Calculated properties

formula	space group	case	method	shortest He-Ti distance [Å]	shortest He-C distance [Å]	distance of He from the nearest ideal C site [Å]	length of He's hop [Å]
TiC	Fm-3m	interstitial He (He_i) diffusion, kick-out configuration with He in place of C at the energy minimum, taken at the highest saddle for 3D migration, with 2 Ti and 2 C around He	r2SCAN meta-GGA	1.71	1.79	1.53	2.15